First-principles data

Within HSE, the point defect P_Ge in GeSi₁₂C (space group R3m) (1 in 4) is found to have an average DOS within approximately ±0.4 eV of the Fermi level of 0.099 states/eV per atom. Within HSE, W₂MoSi₅C₈ (space group R3m) is found to have an average DOS within approximately ±0.4 eV of the Fermi level of 0.230 states/eV per atom. Hf substituting for La (site 1 of 2) in La3Ag3Zn8 (space group C2/m) (1 in 6) was studied in r²SCAN, where its average DOS within approximately ±0.4 eV of the Fermi level equals 0.565 states/eV per atom. Within GGA-PBEsol, PdCu5 (space group Cmmm) is found to have an average DOS within approximately ±0.4 eV of the Fermi level of 0.319 states/eV per atom. Hf₇C₃ (space group R3̄m) was studied in HISS, where its average DOS within approximately ±0.4 eV of the Fermi level equals 0.390 states/eV per atom. The point defect Pt_Ag (next to 2 Ag, 4 Al and 6 Zn) in Ag₃Zn₄Al₂ (space group C2/m) (1 in 12) was studied in HSE, where its average DOS within approximately ±0.4 eV of the Fermi level equals 0.246 states/eV per atom. Within HISS, the point defect Au_Rh in Rh₂Pd₁₃ (space group P1̄) (1 in 4) is found to have an average DOS within approximately ±0.4 eV of the Fermi level of 0.422 states/eV per atom and a spin polarization near the Fermi level of -62.35 %. The point defect Zn_Al in Zr₂AgAl (space group P4/mmm) (1 in 8) was studied in r2SCAN+SOC, where its average DOS within approximately ±0.4 eV of the Fermi level equals 0.739 states/eV per atom. Within LDA, Ge substituting for Si (site 4 of 7) in Si6C (space group I-4m2) (4.17% Ge) is found to have an average DOS within approximately ±0.4 eV of the Fermi level of 0.058 states/eV per atom. Within OFR2, a neutral N-on-As antisite in Ti3AsN (space group Cmcm) (30-atom cell) is found to have an average DOS within approximately ±0.4 eV of the Fermi level of 0.530 states/eV per atom. Sc₃HfAl₈ (space group R3m) was studied in v2-sregTM, where its average DOS within approximately ±0.4 eV of the Fermi level equals 0.488 states/eV per atom. The neutral point defect Sn_Ag (10-fold site) in Ag₁₂In₆Sn (space group R3̄) (38-atom cell) was studied in SOGGA, where its average DOS within approximately ±0.4 eV of the Fermi level equals 0.302 states/eV per atom.